First-principles data

With r²SCAN, we obtain for Cu2 In1 Ir1 O6 [C2/c, #15] a stiffness matrix element C11 of 168 GPa, a stiffness matrix element C12 of 107 GPa, a stiffness matrix element C13 of 113 GPa, a stiffness matrix element C22 of 247 GPa, a stiffness matrix element C23 of 135 GPa and a stiffness matrix element C33 of 298 GPa.

Calculations on ternesite (Ca5Si2O8(SO4)) with r²SCAN yield a stiffness matrix element C11 of 100 GPa, a stiffness matrix element C12 of 55.6 GPa, a stiffness matrix element C13 of 44.8 GPa, a stiffness matrix element C22 of 145 GPa, a stiffness matrix element C23 of 69.7 GPa and a stiffness matrix element C33 of 154 GPa.